First-principles data

- FeCuLuBaO5 (space group P4mm), +1.5% uniaxial strain along [110]: HSE (remark: not the ground state) theoretical electronic band gap 0.00 eV
- intermetallic Co3Sn4 (space group C2/m), spins alternating (010) planes: GGA-PBEsol total magnetic moment per atom 0.00 μB/atom
- Ge4SSeTe2 (space group I-42m): vdW-DF-C09 atomic volume 30.4 Å^3/atom
- nickel sulfide (NiS2) (space group P-3m1): r²SCAN D(E) averaged from about 0.2 eV below to about 0.2 eV above EF 0.404 states/eV per atom, average vF 4.176 10⁵ m/s
- indium gallium aluminum arsenide (In5GaAlAs7) (space group R3m): vdW-DF-cx D(E) averaged from about 0.4 eV below to about 0.4 eV above EF 0.480 states/eV per atom
- Pt2Nb2Se5Te3 (space group Pm): r2SCAN+rVV10 (remark: doubtful: it includes the strain energy of another functional's geometry) formation enthalpy -0.54 eV/atom
- Mn2GeCl6 (space group C2/m): HISS theoretical electronic band gap 4.64 eV
- hafnium indium phosphide (Hf3InP) (space group Cmcm), +2.4% uniaxial strain along [010]: MACE-MPA-0 (machine-learned potential) atomic volume 20.8 Å^3/atom
- intermetallic MnCo3Ga2 (space group P-3m1): r²SCAN total magnetic moment per atom 0.82 μB/atom
- TaMnRhPt (space group Pmmm), spins up-up-down: r²SCAN total magnetic moment per atom 0.27 μB/atom
- PuRh3 (space group Pm-3m), +3.6% biaxial strain in the (111) plane: PET-OMat-S (machine-learned potential) strain energy 35.33 meV/atom, mean in-plane stress σ∥ (positive = tensile) 9.046 GPa
- intermetallic SrAu2Al2 (space group P4/nmm): r²SCAN D(E) averaged from about 0.2 eV below to about 0.2 eV above EF 0.416 states/eV per atom
- cesium potassium chromium telluride (CsK2Cr3Te6) (space group C2/m), spins ferromagnetic: r²SCAN atomic volume 31.0 Å^3/atom
- lead lutetium oxide (Pb2Lu2O5) (space group P4/mmm): HSE me* 0.29 m0
- PbHg4S3Se2 (space group C2/m): LDA D(E) averaged from about 0.2 eV below to about 0.2 eV above EF 0.120 states/eV per atom
- cobalt arsenide (Co3As) (space group Pm-3n): r²SCAN total magnetic moment per atom 1.22 μB/atom
- intermetallic Fe2NiAl3 (space group P4/mmm), on the lattice of Fe2IrAl3: PBEsol+SOC D(E) averaged from about 0.2 eV below to about 0.2 eV above EF 0.815 states/eV per atom, largest local magnetic moment (spin contribution) 0.599 μB, max. abs. orbital moment on a single atom 0.039 μB
- GaIn3BSb5 (space group R3m), -3% uniaxial strain along [0001]: MVS D(E) averaged from about 0.2 eV below to about 0.2 eV above EF 0.055 states/eV per atom
- Nb5Ir4Pd (space group P4/mmm), -1% uniaxial strain along [001]: r²SCAN cell length a 2.861 Å, c 19.39 Å, ρ 14.02 g/cm^3, average nearest-neighbor distance 2.786 Å, min. Ir–1NN distance 2.763 Å, maximum first-shell Ir–neighbour separation r_max 2.861 Å
- γ-MoC, +2% uniaxial strain along [1-100]: MACE-MPA-0 (machine-learned potential) strain energy 5.110 meV/atom, tension-positive uniaxial stress 7.972 GPa
- PbInAlMgO6 (space group R3): HSE theoretical minimum direct energy gap 3.100 eV
- Mn2IrCo2PdGa2 (space group P-4m2), at 2 GPa: GGA-PBEsol D(E) averaged from about 0.2 eV below to about 0.2 eV above EF 0.393 states/eV per atom, spin polarisation near the Fermi level 57.99 %, largest local magnetic moment (spin contribution) 3.111 μB
- GdPdSn2 (space group P4/nmm): GGA-PBEsol formation enthalpy -0.73 eV/atom
- yttrium carbide (YC2) (space group C2/c): PET-OMat-S (machine-learned potential) GH 40.92 GPa, Hill Young's modulus EH 107.3 GPa, VRH Poisson's ratio 0.311, vL (polycrystal) 5.811 km s⁻¹, shear sound speed (polycrystalline) 3.042 km s⁻¹, elastic-constant Debye temperature TD 419.0 K